Simulation summary

crystal, space group, system, measured, functional, result
B3 Fe5 Mn1, Amm2, -, -, r2SCAN meta-GGA, mass density 7.17 g/cc; decomposition energy (negative if stable) 92 meV atom⁻¹; cohesive energy E_c 5.19 eV/atom; DOS at the Fermi level 0.52 per eV per atom
As2 Te3, P31, -, -, r2SCAN+rVV10, total magnetic moment per atom 0.00 μ_B/atom
Cr1 H2, I4/mmm, "j: 0.35, double counting: fixed, bands: pbesol, kelvin: 600", -, "PBEsol+DMFT at 600 K with J = 0.35 eV and a fixed double counting, paramagnetic", "band gap of the paramagnetic state from DMFT 0.0 eV; mass enhancement m*/m from DFT+DMFT 1.56; DMFT electronic specific heat coefficient per formula unit 9.9 mJ/(mol K²); max. long-lived local moment m_z (DMFT, PM phase) 0.57 Bohr magnetons; largest equal-time local moment along one axis in DMFT 1.89 Bohr magnetons"
AuAl, C2/m, -, "AuAl (distorted MnP (B31) type, P21/m): density = 11 g/cm³ (X-ray density, Guinier X-ray diffraction)", r2SCAN meta-GGA, mass density 10.48 g/cc; decomposition energy (negative if stable) 56 meV atom⁻¹; cohesive energy E_c 3.86 eV/atom; DOS at the Fermi level 0.25 per eV per atom